Calculated properties

gaseous MnO3Cl⁺, doublet, rearranged, cation of: chlorotrioxomanganese; ωB97X-D3(BJ); zero-point energy 0.299 eV; lowest harmonic wavenumber 63 cm-1; highest harmonic wavenumber 1364 cm-1